Formula  Space group  Theory  Result
IrNi7Pt4  P-3m1  r2SCAN  Ni 3d contribution to N(E_F) in states per eV per Ni atom 0.85; Ir 5d contribution to N(E_F) in states per eV per Ir atom 0.55; Pt 5d contribution to N(E_F) in states per eV per Pt atom 0.41
CeCl6Mg  C2/m  r²SCAN+rVV10  Ce-site V_zz 8.70 ×10²¹ V/m²; Ce quadrupolar asymmetry parameter η_Q 0.78; Mg-site V_zz 0.62 ×10²¹ V/m²; Mg quadrupolar asymmetry parameter η_Q 0.18; Mg quadrupolar coupling magnitude 2.97 MHz; highest Mg NQR frequency 0.886 MHz